DFT results

A (010) slab of orthorhombic silicon diarsenide (Pbam) was studied in r2SCAN+D4, where its ionization potential (IP) equals 5.29 eV.
ThB4O8 (C2/c) was studied in hybrid DFT (HSE06), where its V/N equals 8.6 Å³/atom.
Within DFT (r2SCAN), a (011) slab of lithium metaniobate (Pnma) is found to have a surface energy γ of 0.60 J m⁻².
MgLu₂Se₄ (Pnma) was studied in DFT (r2SCAN), where its total magnetic moment per atom equals 0.00 Bohr magnetons per atom.
La3Ir2 (R-3) was studied in DFT (r2SCAN), where its V/N equals 26.7 Å³/atom.
Within hybrid DFT (HSE06), ordered ZnSe₀.₇₅S₀.₂₅ (P4̄3m) is found to have a total magnetic moment per atom of 0.00 Bohr magnetons per atom.
fcc nickel was studied in DFT (PBEsol), where its calculated density equals 9.39 g/cm³, its decomposition energy ΔE_d (compound minus competing phases) equals 0 meV/atom and its density of states at the Fermi level equals 1.67 per eV per atom. Experiment gives Ni (Fm-3m) a density of 8.9 g/cm³ (fcc, 298 K).
Within DFT (r2SCAN), Pb₂La₄C (I4/mmm) is found to have a bulk modulus of 54 GPa.
A (011̄2) slab of WMn₃O₆ (R3̄) was studied in r2SCAN+U, where its ionization potential (IP) equals 4.67 eV.
A neutral missing O atom (v_O) in Bi₆TeO₁₂ (R3̄) was studied in r2SCAN+rVV10, where its ΔM_tot per vacancy equals 0.00 μB.
Zn₂RhLi₅ (R3̄m) was studied in DFT (r2SCAN), where its shear elastic modulus equals 13 GPa and its Young's modulus of elasticity equals 36 GPa.
Within r2SCAN, against HSE06's band edges, interstitial Na in GaAl3O6 (R-3) is found to have a donor ionisation energy (E_C − E_D) of 0.85 eV and a deepest defect transition level, from the nearer of the VBM and CBM of 0.85 eV.
The (100) surface of SrAg8Al4 (I4/mmm) was studied in DFT (r2SCAN) (remark: on the SrAg4 side of (100), next to Ag), where its activation barrier E_a for H₂(ads) dissociation calculated with the r2SCAN functional equals 0.34 eV, its r2SCAN H₂(g) dissociative chemisorption barrier equals 0.268 eV and its transition-state energy E_TS for dissociative adsorption of H₂ (r²SCAN) equals 0.27 eV.
In₂CuAsTe₂ (Imm2) was studied in r2SCAN+rVV10, where its calculated density equals 5.87 g/cm³, its decomposition energy ΔE_d (compound minus competing phases) equals 58 meV/atom and its E_coh equals 3.20 eV/atom.
Mn₃Dy₂Si₅ (P4/mnc) was studied in DFT (r2SCAN) (remark: 4f moments left out; the magnetic order is undecided), where its maximum on-site magnetic moment equals 2.45 μB, its spontaneous magnetization equals 0.13 T, its modulus of the electron spin polarization P(E_F) equals 12 % and its FM stabilisation energy against the most favourable competing order equals -60 meV per magnetic atom.
A (010) slab of InAu₃Ca₃ (Cmcm) was studied in DFT (r2SCAN), where its surface energy γ equals 0.75 J m⁻².
Within r2SCAN+rVV10, MgZnSnO4 (Imma) is found to have a V/N of 11.4 Å³/atom.
aluminum orthoarsenate (Cmmm) was studied in DFT (r2SCAN), where its calculated density equals 5.13 g/cm³ and its E_coh equals 5.14 eV/atom. In experiments on AlAsO4 (P3121), the density is 3.25 g/cm³.
Within DFT (r2SCAN), La3SiCl3 (I4132) is found to have a calculated E_gap of 0.00 eV.
Within DFT (PBEsol), Zr₅YN₆ (C2/m) is found to have a calculated density of 7.18 g/cm³, a decomposition energy ΔE_d (compound minus competing phases) of 13 meV/atom and a density of states at the Fermi level of 0.31 per eV per atom.
Within r2SCAN+rVV10, a (112) slab of InHf₂ (I4/mcm) is found to have a surface energy γ of 1.71 J m⁻².
Within DFT (r2SCAN), a (102) slab of InAuZr₂ (P4/mmm) is found to have an energy of hydrogen adsorption with the regularized-restored SCAN (r²SCAN) functional of -0.854 eV.
Within DFT (r2SCAN), Al₁₉Rh₆ (C2/m) (remark: another defect is cheaper) is found to have an E_form of the lowest-energy stoichiometric antisite pair of 0.91 eV.
The (110) surface of Sc2Zr3Ge4 (P41212) was studied in DFT (r2SCAN), where its workfunction equals 4.12 eV.